Computed values

Calculations on Tc₂HgO₈ in P3̄ with r²SCAN yield a r2SCAN electronic dielectric constant of 3.50.
With r²SCAN, we obtain for GaInCuPSe₂ in Imm2 a r2SCAN electronic dielectric constant of 10.64.
Calculations on Ti₈Hg₆PbSrO₂₄ in R3̄ with r²SCAN yield a r2SCAN electronic dielectric constant of 6.85.
With r²SCAN, we obtain for Zn2PI in I-42d a r2SCAN electronic dielectric constant of 6.53.
Calculations on lead niobate in P3̄ with r²SCAN yield a r2SCAN electronic dielectric constant of 4.94.
With r²SCAN, we obtain for anatase-type tin(IV) oxide a r2SCAN electronic dielectric constant of 3.77. As measured, SnO2 (P42/mnm) has an electronic permittivity of 4.1 (approximate value).
Calculations on Ba₂CsGeO₄F in I4/mcm with r²SCAN yield a r2SCAN electronic dielectric constant of 3.26.
Calculations on caesium auride in Fm3̄m with r²SCAN yield a r2SCAN electronic dielectric constant of 3.73.
With r²SCAN, we obtain for MoBSe₃ in P3̄m1 a r2SCAN electronic dielectric constant of 10.72.
Calculations on post-perovskite PtCaO₃ with r²SCAN yield a r2SCAN electronic dielectric constant of 6.39.
Calculations on cubic BaZrO3 in Pm-3m with r²SCAN yield a r2SCAN electronic dielectric constant of 4.48. Measurements on it find an electronic permittivity of 4.
With r²SCAN, we obtain for SnInSbO₆ in P4₂nm a r2SCAN electronic dielectric constant of 4.14.
With r²SCAN, we obtain for 3R-tungsten(IV) selenide a r2SCAN electronic dielectric constant of 11.69.
With r²SCAN, we obtain for TbPoF in P2₁3 a r2SCAN electronic dielectric constant of 7.89.
Calculations on Cs2TlAs3P4 in Pnma with r²SCAN yield a r2SCAN electronic dielectric constant of 6.28.
With r²SCAN, we obtain for ordered Ge₀.₅Si₀.₅As in P2/m a r2SCAN electronic dielectric constant of 6.96.